Simulation summary

SOGGA11 gives a neutral Sn vacancy (next to 2 S and 4 Se) in Sn4S3Se3Te2 (Pm) (24-atom cell) a DOS within ~0.4 eV of E_F of 0.177 states/eV per atom.
MS-B86bl gives Pt replacing Cu (Pt_Cu) in Sn4InCu2Au (#164) (site fraction 1/8) a DOS within ~0.4 eV of E_F of 0.416 states/eV per atom.
DFT (LDA) gives Ti5P3 (#193) a DOS within ~0.4 eV of E_F of 0.864 states/eV per atom.
DFT-PBEsol gives Cd substituting for Cu in LiCu2Si (Fm-3m) (1 in 16) a DOS within ~0.4 eV of E_F of 0.210 states/eV per atom.
DFT-PBEsol gives NiFe5Hf6 (#71) a DOS within ~0.4 eV of E_F of 0.686 states/eV per atom, a Hill shear modulus of 69.45 GPa, an E_VRH of 185.0 GPa, a polycrystalline Poisson's ratio ν (Hill average) of 0.332, a polycrystalline longitudinal elastic wave velocity v_l of 4.601 km/s and a transverse elastic wave velocity in the polycrystal of 2.310 km/s.
DFT-PBEsol predicts that a neutral B vacancy (site 2 of 2) in CaCr2B6 (Immm) (27-atom cell) has a DOS within ~0.4 eV of E_F of 0.475 states/eV per atom, a spin polarization near the Fermi level of 1.07 %, a total spin moment per cell of 0.510 μ_B and a maximum spin magnetic moment on a single atom of 0.350 μ_B.
hybrid DFT (HSE06) predicts that Hf replacing Ca (Hf_Ca) (site 2 of 2) in Pd3CaSi2 (#44) (site fraction 1/6) has a DOS within ~0.4 eV of E_F of 0.320 states/eV per atom.
DFT (r2SCAN) predicts that MoGeSi (#123) has a DOS within ~0.4 eV of E_F of 0.148 states/eV per atom.